formula, space group, system, method, result
alpha-aluminium oxide, #167, "C_O–Hᵢ complex, charge 0, spin 1/2, about C1 symmetry, nucleus: Al with 5 O at 1.84 to 2.03 Å, 1 C at 1.97 Å and 1 H at 2.11 Å, 1.97 Å from the atom with the most spin", DD-PBE0 on HSE06 geometries, quadrupole coupling eQVzz/h of ²⁷Al -8.68 MHz; net spin on the atom (in its Voronoi cell) 0.034 electrons
aluminium nitride, -, "Si_N, charge 0, spin 1/2, about C1 symmetry, nucleus: Al with 3 N at 1.87 to 1.88 Å and 1 Si at 2.22 Å, 2.22 Å from the atom with the most spin", HSE06 hybrid DFT, quadrupole coupling eQVzz/h of ²⁷Al -2.30 MHz; field-gradient asymmetry η 0.83; net spin on the atom (in its Voronoi cell) 0.011 electrons; net s spin on the atom (in its PAW sphere) -0.002 electrons; net p spin on the atom (in its PAW sphere) -0.002 electrons; net d spin on the atom (in its PAW sphere) 0.003 electrons